Relaxed structures from a DFT study of Bi on As's site at the As core of the Lomer edge dislocation in GaAs (F-43m)

They can include metastable forms and reference structures, such as a clean host or a free molecule. Learned potentials proposed many of the starting structures, and made any amorphous part.

The defect in the dipole's cell (As279BiGa280), relaxed in r2SCAN:
560
Lattice="19.9079 -20.1493 -2.0116 19.9108 20.1493 1.9971 0 0 16.0337" pbc="T T T"
Ga 19.95 -18.003 -0.007
As 22.044 -16.566 -0.008
As 18.074 -16.512 -0.008
Ga 20.439 -12.252 -0.008
Ga 24.431 -12.286 -0.009
Ga 16.544 -12.142 -0.006
Ga 12.629 -11.979 -0.005
As 26.511 -10.887 -0.01
As 18.53 -10.756 -0.007
As 22.452 -10.815 -0.009
As 10.617 -10.669 -0.006
As 14.636 -10.679 -0.006
Ga 8.633 -6.672 -0.004
Ga 12.599 -6.67 -0.006
Ga 16.497 -6.565 -0.006
Ga 20.365 -6.482 -0.008
Ga 24.374 -6.473 -0.01
Ga 28.476 -6.385 -0.011
Ga 32.587 -6.386 -0.012
As 10.615 -5.359 -0.005
As 6.728 -5.222 -0.004
As 14.505 -5.222 -0.005
As 18.354 -5.039 -0.008
As 22.314 -5.033 -0.009
As 26.361 -4.985 -0.01
As 34.695 -4.977 -0.012
As 30.536 -4.866 -0.011
Ga 9.396 -1.239 -0.005
Ga 11.829 -1.239 -0.004
Ga 5.554 -0.821 -0.002
Ga 15.664 -0.821 -0.007
Ga 23.616 -0.787 -0.011
Ga 28.01 -0.754 -0.008
Ga 1.543 -0.742 -0.001
Ga 19.662 -0.742 -0.008
Ga 37.33 -0.697 -0.014
Ga 33.238 -0.615 -0.012
As 19.554 -19.404 1.997
Ga 18.291 -15.096 1.997
Ga 22.257 -15.143 1.996
As 20.328 -13.674 1.996
As 24.346 -13.739 1.995
As 16.478 -13.517 2
Ga 18.528 -9.364 1.997
Ga 22.453 -9.37 1.995
Ga 26.5 -9.398 1.994
Ga 10.617 -9.326 1.998
Ga 14.625 -9.333 1.998
As 8.607 -8.013 2
As 12.625 -8.012 1.998
As 16.577 -7.934 1.998
As 20.468 -7.905 1.997
As 24.463 -7.934 1.995
As 28.513 -7.881 1.994
Ga 10.615 -4.027 1.999
Ga 6.845 -3.861 2
Ga 14.387 -3.861 1.998
Ga 18.158 -3.626 1.997
Ga 22.118 -3.622 2.012
Ga 26.225 -3.533 1.994
Ga 34.834 -3.52 1.991
Ga 30.554 -3.392 2.011
As 8.79 -2.51 2
As 12.439 -2.512 2
As 5.121 -2.212 2.002
As 16.109 -2.211 1.996
As 20.047 -2.15 1.995
As 24.041 -2.149 2.011
As 28.276 -2.081 2.034
As 36.994 -2.117 1.99
As 32.833 -2.025 1.992
Ga 8.183 1.909 2.002
Ga 13.044 1.911 1.999
Ga 4.054 2.098 2.004
Ga 17.172 2.101 1.999
Ga 21.183 2.145 2.003
Ga 35.924 2.207 1.99
Ga 28.785 2.664 1.986
Ga 32.268 2.694 1.997
As 10.614 3.106 2.001
As 6.24 3.466 2.002
As 14.987 3.468 1.999
As 19.091 3.586 1.998
As 23.027 3.679 2.02
As 34.289 3.941 1.996
As 26.785 3.966 2.021
As 30.516 4.27 1.989
Ga 8.6 7.715 2.001
Ga 12.633 7.716 2
Ga 16.709 7.866 1.998
Ga 20.698 7.909 1.998
Ga 24.595 8.013 1.999
Ga 28.512 8.176 1.991
As 10.617 9.239 2
As 14.63 9.263 1.999
As 18.684 9.342 1.998
As 22.608 9.4 1.996
As 26.504 9.474 1.995
Ga 24.644 13.588 1.995
Ga 16.766 13.681 1.999
Ga 20.774 13.676 1.997
As 18.824 15.123 1.997
As 22.787 15.114 1.996
Ga 25.087 2.306 2.14
Ga 19.948 -18.004 4.001
As 22.042 -16.567 4
As 18.071 -16.513 4
Ga 20.439 -12.252 4
Ga 24.431 -12.287 3.999
Ga 16.545 -12.141 4.003
Ga 12.629 -11.978 4.002
As 26.51 -10.888 3.998
As 18.531 -10.756 4.002
As 22.452 -10.816 3.999
As 10.623 -10.659 4.008
As 14.637 -10.679 4.002
Ga 8.633 -6.671 4.004
Ga 12.6 -6.669 4
Ga 16.496 -6.566 4.003
Ga 20.359 -6.489 4.006
Ga 24.377 -6.477 4.001
Ga 28.472 -6.387 4
Ga 32.591 -6.391 4.002
As 10.615 -5.359 4.004
As 6.728 -5.221 4.005
As 14.505 -5.221 4.002
As 18.354 -5.04 4.001
As 22.31 -5.048 4.012
As 26.357 -4.984 4.002
As 34.694 -4.976 3.996
As 30.539 -4.878 4.009
Ga 9.399 -1.237 4.004
Ga 11.833 -1.238 4.004
Ga 5.553 -0.822 4.006
Ga 15.677 -0.821 4.001
Ga 1.54 -0.742 4.007
Ga 19.69 -0.745 4
Ga 23.726 -0.698 3.999
Ga 37.323 -0.698 3.994
Ga 27.84 -0.623 4.004
Ga 33.232 -0.622 3.996
As 7.749 0.529 4.006
As 13.48 0.53 4.002
As 3.676 0.694 4.008
As 17.553 0.696 4.001
As 21.584 0.745 4.003
As 25.62 0.819 4.044
As 35.429 0.818 3.994
As 29.285 1.348 4
As 31.773 1.347 3.995
Ga 10.615 4.631 4.005
Ga 6.402 4.908 4.006
Ga 14.828 4.91 4.003
Ga 18.88 5.011 4.003
Ga 22.829 5.084 4.021
Ga 26.697 5.339 4.013
Ga 34.376 5.31 3.999
Ga 30.523 5.576 3.993
As 8.58 6.211 4.005
As 12.649 6.212 4.004
As 16.791 6.413 4.003
As 20.797 6.496 4.01
As 24.664 6.639 4.004
As 32.534 6.835 3.995
As 28.531 6.862 4.009
Ga 10.619 10.743 4.005
Ga 14.644 10.752 4.004
Ga 18.686 10.787 4.003
Ga 22.611 10.794 4
Ga 26.516 10.82 3.999
As 16.676 12.222 4.003
As 24.564 12.22 3.999
As 12.634 12.268 4.005
As 20.67 12.253 4.001
Ga 22.982 16.526 4
Ga 19.013 16.555 4.002
As 21.094 18.002 4
As 19.553 -19.405 6.005
Ga 18.289 -15.097 6.005
Ga 22.256 -15.144 6.004
As 20.327 -13.676 6.004
As 24.345 -13.741 6.003
As 16.474 -13.521 6.006
Ga 18.527 -9.366 6.008
Ga 22.453 -9.372 6.004
Ga 26.5 -9.4 6.003
Ga 10.624 -9.315 6.008
Ga 14.625 -9.333 6.007
As 8.608 -8.011 6.009
As 12.631 -8.005 6.007
As 16.577 -7.935 6.007
As 20.467 -7.909 6.009
As 24.464 -7.936 6.004
As 28.512 -7.883 6.004
Ga 10.616 -4.027 6.008
Ga 6.845 -3.861 6.009
Ga 14.388 -3.862 6.007
Ga 18.16 -3.627 6.005
Ga 22.129 -3.602 6.005
Ga 26.219 -3.524 6.003
Ga 34.831 -3.521 6
Ga 30.532 -3.369 6.003
As 8.792 -2.51 6.008
As 12.44 -2.512 6.008
As 5.121 -2.213 6.011
As 16.111 -2.212 6.005
As 20.049 -2.15 6.005
As 24.057 -2.122 6.003
As 36.991 -2.117 5.999
As 28.226 -2.031 6.006
As 32.828 -2.025 6.001
Ga 8.183 1.909 6.01
Ga 13.048 1.909 6.007
Ga 4.053 2.097 6.012
Ga 17.179 2.099 6.005
Ga 21.191 2.149 6.006
Ga 25.126 2.209 6.026
Ga 35.921 2.206 5.998
Ga 28.787 2.687 6.004
Ga 32.257 2.682 6.001
As 10.615 3.105 6.008
As 6.239 3.466 6.01
As 14.992 3.467 6.007
As 19.096 3.586 6.006
As 23.064 3.645 6.008
As 26.766 3.941 6.003
As 34.28 3.933 6
As 30.524 4.28 6.001
Ga 8.6 7.715 6.009
Ga 12.633 7.716 6.009
Ga 16.709 7.866 6.007
Ga 20.694 7.915 6.011
Ga 24.596 8.017 6.006
Ga 28.519 8.191 6.011
As 10.616 9.239 6.009
As 14.629 9.263 6.008
As 18.681 9.346 6.009
As 22.608 9.403 6.006
As 26.504 9.479 6.005
Ga 24.644 13.59 6.002
Ga 16.765 13.682 6.007
Ga 20.774 13.677 6.005
As 18.823 15.124 6.006
As 22.786 15.115 6.004
Ga 19.948 -18.004 8.009
As 22.042 -16.567 8.008
As 18.071 -16.513 8.009
Ga 20.438 -12.254 8.009
Ga 24.431 -12.288 8.007
Ga 16.543 -12.144 8.009
Ga 12.629 -11.978 8.013
As 26.511 -10.89 8.006
As 18.529 -10.76 8.009
As 22.452 -10.818 8.007
As 10.624 -10.659 8.008
As 14.637 -10.679 8.011
Ga 8.633 -6.671 8.014
Ga 12.6 -6.668 8.014
Ga 16.497 -6.566 8.011
Ga 20.365 -6.481 8.008
Ga 24.377 -6.474 8.007
Ga 28.469 -6.384 8.006
Ga 32.585 -6.384 8.005
As 10.616 -5.359 8.013
As 6.728 -5.221 8.014
As 14.506 -5.221 8.013
As 18.355 -5.04 8.009
As 22.316 -5.034 8.008
As 26.357 -4.98 8.006
As 34.693 -4.976 8.005
As 30.527 -4.862 8.006
Ga 9.399 -1.236 8.012
Ga 11.834 -1.238 8.013
Ga 5.553 -0.822 8.015
Ga 15.678 -0.821 8.01
Ga 1.54 -0.742 8.016
Ga 19.692 -0.743 8.009
Ga 23.729 -0.702 8.008
Ga 37.322 -0.698 8.003
Ga 27.823 -0.623 8.007
Ga 33.231 -0.621 8.005
As 7.749 0.529 8.014
As 13.482 0.53 8.011
As 3.676 0.694 8.016
As 17.555 0.696 8.009
As 21.587 0.745 8.008
As 25.624 0.815 8.008
As 35.427 0.818 8.003
As 29.28 1.346 8.006
As 31.767 1.344 8.005
Ga 10.616 4.63 8.012
Ga 6.402 4.907 8.014
Ga 14.83 4.909 8.011
Ga 18.883 5.011 8.009
Ga 22.846 5.063 8.008
Ga 26.681 5.313 8.006
Ga 34.37 5.305 8.004
Ga 30.525 5.581 8.005
As 8.581 6.21 8.013
As 12.65 6.21 8.012
As 16.794 6.412 8.01
As 20.808 6.485 8.009
As 24.664 6.637 8.007
As 28.518 6.845 8.006
As 32.535 6.838 8.004
Ga 10.618 10.742 8.014
Ga 14.644 10.751 8.013
Ga 18.683 10.791 8.011
Ga 22.61 10.798 8.008
Ga 26.515 10.825 8.007
As 16.674 12.224 8.011
As 24.563 12.224 8.007
As 12.634 12.265 8.016
As 20.669 12.255 8.009
Ga 22.982 16.526 8.009
Ga 19.012 16.555 8.01
As 21.093 18.002 8.009
As 19.553 -19.404 10.014
Ga 18.291 -15.097 10.013
Ga 22.257 -15.144 10.012
As 20.328 -13.675 10.013
As 24.345 -13.74 10.012
As 16.478 -13.517 10.013
Ga 18.526 -9.367 10.012
Ga 22.452 -9.372 10.011
Ga 26.5 -9.4 10.009
Ga 10.617 -9.326 10.018
Ga 14.625 -9.333 10.015
As 8.607 -8.013 10.018
As 12.625 -8.012 10.017
As 16.577 -7.935 10.014
As 20.466 -7.91 10.008
As 24.464 -7.937 10.009
As 28.512 -7.883 10.008
Ga 10.616 -4.027 10.017
Ga 6.845 -3.86 10.018
Ga 14.388 -3.86 10.017
Ga 18.159 -3.627 10.013
Ga 22.128 -3.602 10.009
Ga 26.219 -3.524 10.01
Ga 34.831 -3.521 10.009
Ga 30.532 -3.369 10.009
As 8.792 -2.509 10.017
As 12.44 -2.511 10.017
As 5.12 -2.212 10.02
As 16.112 -2.212 10.015
As 20.048 -2.15 10.013
As 24.056 -2.122 10.013
As 36.991 -2.117 10.008
As 28.226 -2.031 10.008
As 32.828 -2.025 10.009
Ga 8.183 1.909 10.018
Ga 13.048 1.909 10.015
Ga 4.053 2.097 10.02
Ga 17.178 2.099 10.013
Ga 21.19 2.149 10.01
Ga 25.125 2.211 9.988
Ga 35.921 2.206 10.007
Ga 28.787 2.687 10.007
Ga 32.257 2.682 10.009
As 10.615 3.105 10.017
As 6.239 3.466 10.018
As 14.991 3.467 10.015
As 19.096 3.586 10.013
As 23.063 3.645 10.009
As 26.766 3.941 10.009
As 34.28 3.933 10.008
As 30.524 4.28 10.01
Ga 8.6 7.713 10.017
Ga 12.633 7.714 10.016
Ga 16.709 7.865 10.014
Ga 20.694 7.915 10.007
Ga 24.596 8.017 10.009
Ga 28.52 8.191 10
As 10.616 9.237 10.017
As 14.631 9.261 10.016
As 18.681 9.345 10.012
As 22.608 9.403 10.01
As 26.504 9.479 10.009
Ga 24.644 13.59 10.012
Ga 16.764 13.682 10.016
Ga 20.773 13.677 10.014
As 18.822 15.124 10.014
As 22.786 15.115 10.013
Ga 19.95 -18.003 12.017
As 22.044 -16.566 12.017
As 18.073 -16.512 12.018
Ga 20.438 -12.252 12.017
Ga 24.431 -12.287 12.016
Ga 16.544 -12.142 12.018
Ga 12.629 -11.979 12.02
As 26.51 -10.888 12.015
As 18.53 -10.756 12.018
As 22.452 -10.816 12.016
As 10.617 -10.669 12.022
As 14.637 -10.679 12.019
Ga 8.633 -6.672 12.022
Ga 12.599 -6.671 12.02
Ga 16.496 -6.566 12.018
Ga 20.359 -6.489 12.011
Ga 24.377 -6.478 12.012
Ga 28.472 -6.387 12.012
Ga 32.591 -6.392 12.008
As 10.615 -5.359 12.021
As 6.727 -5.222 12.021
As 14.504 -5.222 12.02
As 18.353 -5.04 12.017
As 22.31 -5.049 12.002
As 26.357 -4.984 12.011
As 34.695 -4.977 12.013
As 30.539 -4.878 12.002
Ga 9.399 -1.236 12.021
Ga 11.833 -1.238 12.021
Ga 5.553 -0.821 12.024
Ga 15.676 -0.821 12.019
Ga 1.54 -0.742 12.025
Ga 19.688 -0.745 12.017
Ga 23.723 -0.7 12.017
Ga 37.323 -0.698 12.012
Ga 27.839 -0.623 12.01
Ga 33.232 -0.622 12.013
As 7.749 0.529 12.023
As 13.48 0.53 12.02
As 3.676 0.695 12.025
As 17.552 0.696 12.018
As 21.582 0.744 12.013
As 25.616 0.819 11.971
As 35.428 0.818 12.012
As 29.285 1.349 12.012
As 31.772 1.347 12.015
Ga 10.615 4.63 12.021
Ga 6.402 4.908 12.023
Ga 14.828 4.91 12.019
Ga 18.88 5.011 12.016
Ga 22.829 5.084 11.997
Ga 26.698 5.342 11.998
Ga 34.375 5.31 12.009
Ga 30.523 5.576 12.018
As 8.58 6.21 12.022
As 12.649 6.211 12.02
As 16.791 6.412 12.018
As 20.796 6.497 12.009
As 24.664 6.639 12.011
As 32.534 6.835 12.014
As 28.532 6.864 12.003
Ga 10.618 10.741 12.02
Ga 14.645 10.75 12.018
Ga 18.686 10.786 12.018
Ga 22.611 10.794 12.015
Ga 26.516 10.821 12.015
As 16.676 12.221 12.019
As 24.563 12.22 12.016
As 12.634 12.264 12.017
As 20.67 12.253 12.018
Ga 22.982 16.527 12.018
Ga 19.012 16.555 12.019
As 21.093 18.002 12.018
Ga 25.086 2.312 13.868
As 19.558 -19.404 14.022
Ga 18.29 -15.096 14.022
Ga 22.257 -15.143 14.021
As 20.328 -13.674 14.021
As 24.345 -13.74 14.02
As 16.476 -13.518 14.023
Ga 18.528 -9.364 14.022
Ga 22.453 -9.37 14.02
Ga 26.5 -9.398 14.019
Ga 10.618 -9.326 14.025
Ga 14.625 -9.333 14.023
As 8.606 -8.014 14.026
As 12.626 -8.012 14.024
As 16.577 -7.934 14.023
As 20.468 -7.905 14.02
As 24.463 -7.934 14.019
As 28.513 -7.881 14.018
Ga 10.615 -4.027 14.025
Ga 6.844 -3.862 14.025
Ga 14.386 -3.862 14.024
Ga 18.157 -3.627 14.021
Ga 22.117 -3.624 14.002
Ga 26.226 -3.533 14.019
Ga 34.834 -3.52 14.017
Ga 30.554 -3.393 14.001
As 8.79 -2.511 14.024
As 12.439 -2.512 14.026
As 5.121 -2.213 14.028
As 16.108 -2.212 14.023
As 20.046 -2.151 14.022
As 24.039 -2.15 14.003
As 28.276 -2.08 13.982
As 36.994 -2.117 14.016
As 32.834 -2.025 14.018
Ga 8.183 1.91 14.027
Ga 13.043 1.911 14.023
Ga 4.053 2.098 14.029
Ga 17.171 2.101 14.02
Ga 21.18 2.145 14.014
Ga 35.924 2.207 14.016
Ga 28.784 2.663 14.028
Ga 32.268 2.693 14.013
As 10.613 3.106 14.025
As 6.239 3.466 14.027
As 14.986 3.468 14.023
As 19.089 3.587 14.021
As 23.024 3.68 13.997
As 34.289 3.941 14.013
As 26.787 3.968 13.991
As 30.515 4.27 14.022
Ga 8.6 7.715 14.026
Ga 12.633 7.715 14.024
Ga 16.709 7.865 14.023
Ga 20.698 7.909 14.021
Ga 24.595 8.014 14.016
Ga 28.513 8.177 14.021
As 10.617 9.239 14.025
As 14.63 9.263 14.024
As 18.684 9.342 14.023
As 22.608 9.401 14.02
As 26.504 9.475 14.019
Ga 24.644 13.588 14.019
Ga 16.766 13.681 14.024
Ga 20.774 13.676 14.022
As 18.824 15.123 14.022
As 22.786 15.114 14.021
As 7.75 0.529 16.031
As 13.472 0.531 16.028
As 3.678 0.695 16.033
As 17.535 0.699 16.026
As 21.552 0.744 16.024
Bi 25.701 0.822 16.02
As 35.438 0.817 16.02
As 29.32 1.309 16.024
As 31.806 1.366 16.022
Ga 10.615 4.631 16.03
Ga 6.402 4.908 16.031
Ga 14.828 4.909 16.028
Ga 18.88 5.01 16.027
Ga 22.845 5.073 16.026
Ga 26.673 5.305 16.024
Ga 34.373 5.308 16.021
Ga 30.524 5.576 16.022
As 8.58 6.211 16.03
As 12.649 6.212 16.029
As 16.792 6.412 16.028
As 20.804 6.485 16.026
As 24.665 6.639 16.024
As 28.513 6.836 16.023
As 32.533 6.836 16.021
Ga 10.619 10.743 16.029
Ga 14.644 10.752 16.028
Ga 18.686 10.786 16.027
Ga 22.611 10.793 16.025
Ga 26.515 10.82 16.024
As 16.677 12.221 16.028
As 24.563 12.22 16.024
As 12.634 12.268 16.028
As 20.67 12.252 16.026
Ga 22.982 16.526 16.026
Ga 19.014 16.554 16.027
As 21.094 18.002 16.026
